First-principles data

1. Mg3MnSn2Br18 (magnesium manganese tin bromide) [P-1]: hybrid DFT (HSE06) (remark: doubtful: it includes the strain energy of another functional's geometry) MgSnBr6–MgMnBr6 mixing energy (R-3 endmembers as reference) 2.892 meV per atom